Calculated properties

r2SCAN meta-GGA predicts that V$_{4}$PdS$_{8}$ (space group I$\bar{4}$m2, #119) has a density of states at the Fermi energy of 0.19 per eV per atom.
HSE06+SOC predicts that electrons in the conduction band of Y$_{2}$S$_{3}$O$_{12}$ (space group R$\bar{3}$c, #167) (remark: The electrons are so heavy that they may hop rather than move in bands, which the calculation assumes) has a Seebeck coefficient S at T = 300 K and doping concentration 1e+18 cm⁻³ of -659 μV/K, a Seebeck coefficient S at T = 300 K and doping concentration 1e+19 cm⁻³ of -462 μV/K and a Seebeck coefficient S at T = 300 K and doping concentration 1e+20 cm⁻³ of -273 μV/K.